DFT results

formula	symmetry	system	theory	calculated energy gap [eV]
rhodium aluminide	P6̄m2, no. 187	on the lattice of RhCo	AM05	0.00